Calculated properties

Task: estimate the sX-LDA result for potassium silver rhodium fluoride (KAg2RhF6) (space group R-3, #148) (lattice fixed to that of RbAg2RhF6).
Answer: theoretical band gap 4.09 eV

Task: estimate the WC result for L10 FePt (space group P4/mmm) (at 6 GPa).
Answer: theoretical band gap 0.00 eV

Q: What does HSE06 hybrid DFT give for antifluorite Mg2Ge (space group Fm-3m)?
A: The theoretical band gap is 0.52 eV.
Experimentally, it has a band gap of 0.57 eV (CaF2 type, indirect, optical).

Task: estimate the DD-RSH-CAM result for Sn2PtS3Se3 (space group Cm, #8) (at 2 GPa).
Answer: theoretical band gap 1.24 eV